{"formula": "monoclinic AlAs3GaIn", "sg": "Pm, No. 6", "xc": "PBEsol", "conduction-band effective mass [m0]": 0.04}
{"formula": "Y3NbO7", "sg": "Cmcm", "xc": "PBE", "remark": "doubtful", "conduction-band effective mass [m0]": 1.63}
{"formula": "triclinic Hf3O8Zr", "sg": "P1, No. 1", "xc": "PBE", "conduction-band effective mass [m0]": 1.94}
{"formula": "orthorhombic GaIn2P3", "sg": "Cmc21, No. 36", "xc": "PBEsol", "conduction-band effective mass [m0]": 0.07}
{"formula": "orthorhombic Hg2Te3Zn", "sg": "Imm2, No. 44", "xc": "r²SCAN", "remark": "doubtful: the gap is so narrow that the bands may be inverted", "conduction-band effective mass [m0]": 0.02}
{"formula": "SrCaPb2O6", "sg": "I-42m", "xc": "PBEsol", "remark": "doubtful: the gap is so narrow that the bands may be inverted", "conduction-band effective mass [m0]": 0.16}
{"formula": "InAl4GaAs6", "sg": "P3m1", "xc": "LDA", "conduction-band effective mass [m0]": 0.08}
{"formula": "AlGa3SbAs3", "sg": "R3m", "xc": "PBEsol", "remark": "doubtful: the gap is so narrow that the bands may be inverted", "conduction-band effective mass [m0]": 0.03}
{"formula": "monoclinic HgMg5SSe2Te3", "sg": "Cm, No. 8", "xc": "PBEsol", "conduction-band effective mass [m0]": 0.15}
{"formula": "monoclinic Al3As4In3PSb", "sg": "Cm, No. 8", "xc": "BLYP", "conduction-band effective mass [m0]": 0.07}
{"formula": "rhombohedral Li2NbO6Ta", "sg": "R-3, No. 148", "xc": "revPBE", "conduction-band effective mass [m0]": 0.62}
{"formula": "rhombohedral CdGa3InMgO8", "sg": "R3m, No. 160", "xc": "PW91", "conduction-band effective mass [m0]": 0.21}